According to CCSD(T)//PBE0-D3(BJ), the gas-phase reaction GeCl3(NEt2) → GeCl3(NHEt) + C2H4 (remark: not checked against measurements) has an activation enthalpy at 298 K (one step) of 298.7 kJ/mol.
At the ωB97M(2)//PBE0-D3(BJ) level, the gas-phase reaction TaH5 + H2O → TaH4(OH) + H2 (remark: not checked against measurements; the reactants first form a complex; the barrier from the reactants' complex may be much higher) shows an activation enthalpy at 298 K (one step, from separated reactants) of -48.3 kJ/mol.